First-principles data

GGA-PBE predicts that a (010) slab of Ba2PdO3 (Immm) (6.2-Å-thick slab) has an average nearest-neighbor distance ⟨d_NN⟩ of 2.266 angstrom, a separation of the film's two opposite outermost atomic planes of 4.186 angstrom and a closest atom–atom distance of 2.066 angstrom.
r²SCAN predicts that the (010) surface of HfZrO4 (Pc) (15.7 Å film) has an average nearest-neighbor distance ⟨d_NN⟩ of 2.020 angstrom, a separation of the film's two opposite outermost atomic planes of 15.29 angstrom and a closest atom–atom distance of 1.984 angstrom.
GGA-PBE gives a (11-20) slab of AgZn3 (P-6m2) (8.6-Å-thick slab) an average nearest-neighbor distance ⟨d_NN⟩ of 2.642 angstrom, a separation of the film's two opposite outermost atomic planes of 7.272 angstrom and a closest atom–atom distance of 2.543 angstrom.
GGA-PBEsol gives a (010) slab of IrPtSi2 (P21/m) (5.3-Å-thick slab) an average nearest-neighbor distance ⟨d_NN⟩ of 2.352 angstrom, a separation of the film's two opposite outermost atomic planes of 3.423 angstrom and a closest atom–atom distance of 2.316 angstrom.
GGA-PBE predicts that a 2D sheet of Sn2GeSb6Se6Te6 has an average nearest-neighbor distance ⟨d_NN⟩ of 2.889 angstrom, a thickness between the outermost atoms of 11.20 angstrom, a lattice parameter along the a axis of 7.267 angstrom, an average distance d_avg from Ge to the 3 nearest atoms of 2.624 angstrom and an average distance d_avg from Sn to the 3 nearest atoms of 2.826 angstrom.
r²SCAN gives a (10-10) slab of hcp hafnium (P63/mmc) (5.5-Å-thick slab) an average nearest-neighbor distance ⟨d_NN⟩ of 3.009 angstrom, a separation of the film's two opposite outermost atomic planes of 3.401 angstrom and a closest atom–atom distance of 3.009 angstrom.
GGA-PBEsol gives a (100) slab of HgGeSe2 (Pmn21) (7.8-Å-thick slab) an average nearest-neighbor distance ⟨d_NN⟩ of 2.436 angstrom, a separation of the film's two opposite outermost atomic planes of 7.093 angstrom and a closest atom–atom distance of 2.307 angstrom.
rev-vdW-DF2 gives a sheet of BiMoN3 (P4mm) (2 layers) an average nearest-neighbor distance ⟨d_NN⟩ of 1.970 angstrom, a thickness between the outermost atoms of 8.564 angstrom and an average layer spacing d_avg of 4.970 angstrom.
GGA-PBEsol predicts that the (001) surface of Ga2Al2GeO8 (C2/m) (15.2 Å film) has an average nearest-neighbor distance ⟨d_NN⟩ of 1.825 angstrom, a separation of the film's two opposite outermost atomic planes of 14.60 angstrom and a closest atom–atom distance of 1.742 angstrom.
GGA-PBE gives a (11-20) slab of Ga2AlB2P5 (R3m) (3.6-Å-thick slab) an average nearest-neighbor distance ⟨d_NN⟩ of 2.081 angstrom, a separation of the film's two opposite outermost atomic planes of 2.713 angstrom and a closest atom–atom distance of 1.845 angstrom.
r²SCAN gives a (110) slab of MgCrO4 (magnesium chromate) (I41/amd) (7.0-Å-thick slab) (remark: doubtful) an average nearest-neighbor distance ⟨d_NN⟩ of 1.724 angstrom, a separation of the film's two opposite outermost atomic planes of 6.609 angstrom and a closest atom–atom distance of 1.660 angstrom.
GGA-PBEsol predicts that a (110) slab of Heusler FeCo2Ge (4.0-Å-thick slab) has an average nearest-neighbor distance ⟨d_NN⟩ of 2.367 angstrom, a separation of the film's two opposite outermost atomic planes of 2.265 angstrom and a closest atom–atom distance of 2.342 angstrom.
DFT-LDA gives a (100) slab of Si2CGe (Pmn21) (10.1-Å-thick slab) an average nearest-neighbor distance ⟨d_NN⟩ of 1.982 angstrom, a separation of the film's two opposite outermost atomic planes of 9.618 angstrom and a closest atom–atom distance of 1.792 angstrom.
GGA-PBEsol gives a (11-20) slab of Pb2STe (R-3m) (6.5-Å-thick slab) an average nearest-neighbor distance ⟨d_NN⟩ of 2.936 angstrom, a separation of the film's two opposite outermost atomic planes of 4.601 angstrom and a closest atom–atom distance of 2.858 angstrom.
PBE+D3(BJ) predicts that a 2D sheet of Ni2STe (R3m) (thickness 1 layer) has an average nearest-neighbor distance ⟨d_NN⟩ of 2.314 angstrom, a thickness between the outermost atoms of 3.422 angstrom and a lattice parameter along the a axis of 3.553 angstrom.
GGA-PBEsol predicts that a (11-20) slab of TaNbC2 (R-3m) (9.4-Å-thick slab) has an average nearest-neighbor distance ⟨d_NN⟩ of 2.157 angstrom, a separation of the film's two opposite outermost atomic planes of 7.882 angstrom and a closest atom–atom distance of 2.075 angstrom.